Computed values

compound, space group, theory, refractive index, birefringence, measured
BaWO3F2, P21, "r2SCAN, of the electrons alone, at long wavelengths", 1.752, 0.255, -
Ge3 Lu2 O9, "P213, no. 198", "r2SCANh, of the electrons alone, at long wavelengths", 1.692, 0.000, -
Ti2V3O10 (titanium vanadium oxide), "Pmn21, no. 31", "HSE06, on the structure from r2SCAN+U, of the electrons alone, at long wavelengths", 2.590, 0.069, -
B2 O47 Si18 Zn8, "C2, no. 5", "r2SCAN, of the electrons alone, at long wavelengths", 1.545, 0.037, -
As4 Fe2 Ir1 Ni1 Ta1 Ti3, "Pmm2, no. 25", "r2SCAN, of the electrons alone, at long wavelengths", 4.387, 0.077, -
TiV2O7 (titanium vanadium oxide), "R-3, no. 148", "r2SCAN+U, of the electrons alone, at long wavelengths", 2.200, 0.001, -
HfTi2O6 (hafnium titanium oxide), "Pbcn, no. 60", "HSE06, of the electrons alone, at long wavelengths", 2.269, 0.169, -
Ge2 Sb1 Sc3 Te8, "C2/m, no. 12", "r2SCAN, of the electrons alone, at long wavelengths", 4.069, 0.379, -
FeAl2V3O12 (iron aluminum vanadium oxide), "C2/m, no. 12", "HSE06, on the structure from r2SCAN+U, of the electrons alone, at long wavelengths", 2.174, 0.214, -
ordered Zr0.75Ti0.25NbO3N, "P1, no. 1", "HSE06, of the electrons alone, at long wavelengths", 2.570, 0.109, -
Fe3 Na4 O16 P4 Sr1, "Pm, no. 6", "HSE06, on the structure from r2SCAN+U, of the electrons alone, at long wavelengths", 1.661, 0.026, -
As1 Ga1 Ge1 Si3, "P212121, no. 19", "r2SCANh, of the electrons alone, at long wavelengths", 3.342, 0.061, -
molybdenum trioxide, "P63, no. 173", "HSEsol, of the electrons alone, at long wavelengths", 2.276, 0.112, MoO3 (Pnma): refractive index 2.3
Li2ThAs2 (lithium thorium arsenide), "P-3m1, no. 164", "r2SCAN, of the electrons alone, at long wavelengths", 3.118, 0.521, -
B2 O8 Pa2 Sr1, "R-3m, no. 166", "PBEsol+U, on the structure from r2SCAN+rVV10, of the electrons alone, at long wavelengths", 2.336, 0.080, -
K3 Li4 Lu7 O16 Sn1, "R3m, no. 160", "HSE06, of the electrons alone, at long wavelengths", 1.785, 0.190, -
Lu3Ga2Al3O12 garnet, -, "r2SCANh, of the electrons alone, at long wavelengths", 1.865, 0.000, -
F6 K5 Mn1 O5 Ta1 Zr1, "P4/nmm, no. 129", "PBEsol+U, of the electrons alone, at long wavelengths", 1.758, 0.208, -
Cu2SnSiSe4, P3121, "r2SCANh, of the electrons alone, at long wavelengths", 2.891, 0.159, -
aluminum vanadate, "C2/m, no. 12", "r2SCANh, of the electrons alone, at long wavelengths", 2.098, 0.258, -
LaRhWO6 (lanthanum rhodium tungsten oxide), "C2/m, no. 12", "r2SCAN+U, of the electrons alone, at long wavelengths", 2.569, 0.065, -
Cs3 Ge3 Lu2 O16 Ta1 Te1, "Cm, no. 8", "r2SCANh, of the electrons alone, at long wavelengths", 1.578, 0.017, -
CuBeF4 (copper beryllium fluoride), "P21/c, no. 14", "HSE06, on the structure from r2SCAN+U+rVV10, of the electrons alone, at long wavelengths", 1.448, 0.031, -
Ac1 Ba1 O6 Sc1 Zr1, "C2/m, no. 12", "LDA, of the electrons alone, at long wavelengths", 2.226, 0.037, -